{"compound": "Ga6SeS5", "system": "nanosheet", "method": "DFT-PBEsol", "remark": "doubtful: it includes the strain energy of another functional's geometry", "energy of mixing from GaSe and GaS as such sheets [meV/atom]": 2.038}